{"compound": "Zn2SnO4 (P4122) with Zr on 25% of the Sn sites (3.1×10²¹ cm⁻³)", "system": "periodic array of neutral dopants, at the undoped r2SCAN lattice, no spin-orbit coupling", "method": "TASK on r2SCAN geometries", "remark": "not checked against measurements", "band velocity relative to the undoped band's (corrected for the array's band folding, conduction band, at the level that one electron per dopant would reach)": 1.03, "spectral weight kept by the unfolded band (conduction band, at the level that one electron per dopant would reach) [%]": 84, "share of the band on Zr (conduction band, at the level that one electron per dopant would reach) [%]": 3.6, "share of the band on the replaced atom before doping (conduction band, at the level that one electron per dopant would reach) [%]": 6.4}
{"compound": "excess Y atom in non-crystalline ZrO2", "system": "EF at midgap", "method": "PBEsol on r2SCAN geometries", "remark": "not checked against measurements; a learned potential made the glass", "most stable charge state [e]": 3}
{"compound": "amorphous mixed oxide of indium, gallium and zinc in the atomic proportions 4:1:1", "system": "O atom (bonded to 2 In and 1 Ga; 2.86 Å from the defect) at interstitial H (charge -1; as H on metal; nearest metals Zn at 1.6 Å, In at 1.9 Å, Ga at 2.8 Å, In at 2.9 Å and Ga at 3.0 Å)", "method": "r²SCAN", "remark": "such values missed their lab check; a learned potential made the glass; usually not the lowest form at this charge; includes a lasting rearrangement of the glass", "quadrupole coupling C_Q of ¹⁷O [MHz]": 3.49, "field-gradient asymmetry η": 0.26}
{"compound": "O vacancy with added 2 F near the interface of SiO2 on Si0.75Ge0.25(001) strained to Si", "system": "5.6 Å from interface 1 on the amorphous SiO2 side", "method": "r²SCAN", "remark": "one site in one model; its depth differs with its charge; not checked against measurements", "binding energy (positive if bound) relative to 2 free F atoms (charge 0 before and after) [eV]": 11.44, "binding energy (positive if bound) relative to 2 free F atoms (Fermi level at the VBM of Si0.75Ge0.25) [eV]": 11.44, "binding energy (positive if bound) relative to 2 free F atoms (Fermi level at mid-gap of Si0.75Ge0.25) [eV]": 11.44, "binding energy (positive if bound) relative to 2 free F atoms (Fermi level at the CBM of Si0.75Ge0.25) [eV]": 11.44}
{"compound": "amorphous mixed oxide of indium, gallium and zinc in the atomic proportions 10:1:1", "system": "O atom (bonded to 3 In; 3.99 Å from the defect) at an O vacancy (charge +2; the missing O was bonded to 2 In and 1 Zn; nearest metals Zn at 2.2 Å, In at 2.3 Å, In at 2.9 Å, Ga at 3.0 Å and In at 3.6 Å)", "method": "LAK on r2SCAN geometries", "remark": "such values missed their lab check; a learned potential made the glass", "quadrupole coupling C_Q of ¹⁷O [MHz]": 3.71}
{"compound": "amorphous mixed oxide of indium, gallium and zinc in the atomic proportions 1:1:4", "system": "O atom (bonded to 2 Ga and 2 Zn; to 2 Ga and 1 Zn without the defect; 3.39 Å from the defect) at an O vacancy holding one H (charge -1; as H on metal; the missing O was bonded to 2 Ga and 2 Zn; nearest metals Zn at 1.3 Å, Ga at 1.9 Å, Ga at 2.4 Å, Zn at 2.5 Å and Zn at 2.9 Å)", "method": "LAK on r2SCAN geometries", "remark": "such values missed their lab check; a learned potential made the glass; metals trap two of the electrons, and in HSE06 such forms are almost never as stable as charge +1; the sign means little, as η is near 1", "quadrupole coupling C_Q of ¹⁷O [MHz]": 3.36}
{"compound": "gas-phase ion-pair formation e⁻ + ScH(tBu)2 → Sc(tBu)2⁺ (rearranged) + H⁻ + e⁻", "method": "PBE0-D3(BJ)//ωB97X-D3(BJ)", "remark": "not checked against measurements", "thermochemical threshold energy at 0 K [eV]": 7.29}
{"compound": "In-site Fe near the a-HfO2/a-In3GaZn2O8 interface", "system": "0.7 Å from interface 2 in a-In3GaZn2O8, coordinated by 6 O", "method": "TASK", "remark": "one site in one model; includes a wider rearrangement of the stack", "effective correlation energy U (charge 0) [eV]": 1.76}
{"compound": "rock-salt ZnO supercell with 4 of its 16 Zn atoms replaced by Be", "system": "single quasirandom configuration, fully relaxed at zero pressure", "method": "PBEsol", "remark": "not checked against measurements; the rock-salt cell is probably only metastable; the rock-salt cell is far from its ideal form; functionals give different forms of the rock-salt cell", "energy relative to 0.75 wurtzite ZnO + 0.25 wurtzite BeO [meV per formula unit]": 401.0}
{"compound": "second transition state (TS2) in the mechanism by which HF cleaves the Ta–O bond of TaO(OH)2-OTaO(OH)2 (a cluster representing Ta2O5) in water", "system": "no further explicit waters, etchant at 1 mol/L, a path on which the metal first binds the new group; at this point: Ta-O breaks", "method": "B3LYP-D4/C-PCM", "Ta-O distance (bond to the leaving group) [Å]": 3.155, "magnitude of the imaginary frequency [cm-1]": 77}
{"compound": "N2H4 adsorbed on Mo(110) with a precoverage of 3.6 PF3 nm⁻²", "system": "supercell area of 1.12 nm²", "method": "rev-vdW-DF2", "remark": "this method missed its lab check on clean surfaces", "adsorption energy (negative if bound) [eV]": -2.38, "change in adsorption energy from the clean surface (positive if weaker) [eV]": -0.65}
{"compound": "transition state of the gas-phase insertion TaH3Cp2 + SiH2 → TaH2(SiH3)Cp2", "system": "on the singlet potential energy surface", "method": "ωB97X-D3(BJ)", "magnitude of the imaginary frequency [cm-1]": 206, "total Hirshfeld charge on the first reactant's atoms [e]": 0.35}
{"compound": "the reaction Cu(dmap)2* → Cu(CH3N(CH3)CH2C(CH3)O)(dmap)* + H* on Al-terminated θ-CuAl2(001) precovered with 5.5 C2H5 per nm²", "system": "1.83 nm² cell, dmap: 1-dimethylamino-2-propoxide", "method": "harmonic transition-state theory on RPBE//rev-vdW-DF2", "remark": "the surface itself rearranges; the layer rearranges into a higher form than its reference, and a lower one may exist; may be too fast, as any rise to the separated fragments isn't counted", "log10 of the reaction probability per collision from the gas (300 °C, if the layer doesn't block it)": -53.0}
{"compound": "bilayer of GaSe-type Ga2SeTe (Se-Ga-Ga-Te from the bottom) on ZrSe2 in AbC AbbA stacking", "system": "bottom-up stacking notation, uppercase anions, strained into a commensurate 1×1 cell", "method": "rev-vdW-DF2 with spin-orbit coupling", "remark": "not checked against measurements; rough, as the gap is nearly or fully closed; a negative gap means that bands overlap", "calculated band gap [eV]": -0.06}
{"compound": "4H-SiC", "system": "substitutional Al impurity at the Si site adjacent to a substitutional B impurity at the C site, 4H polytype, charge +1, spin 1/2, on the hexagonal site of Si and the quasi-cubic site of C, about Cs symmetry, nucleus: Si with 3 C at 1.87 to 1.90 Å and 1 B at 1.93 Å, 1.93 Å from the atom with the most spin", "method": "PBEsol on HSE06 geometries", "remark": "this charge is never the stable one; probably depends on the cell's size; the isotropic part lacks core polarization", "isotropic ²⁹Si hyperfine coupling a [MHz]": 7.20, "axial ²⁹Si hyperfine coupling b (A∥ = a + 2b) [MHz]": 0.33}
{"compound": "GaN", "system": "diffusion of interstitial Mo, path: the lowest for long-range travel within one plane, charge +2", "method": "HSE06", "remark": "a rival form or path lies close; the supercell may bias an open shell's anisotropy; a loosely converged saddle; not checked against measurements", "slope of the migration barrier with tensile biaxial strain in the (001) plane [meV/%]": -35, "slope of the migration barrier with tensile strain under uniaxial stress along [100] (minimum over orientations) [meV/%]": -49, "slope of the migration barrier with tensile strain under uniaxial stress along [100] (maximum over orientations) [meV/%]": 20}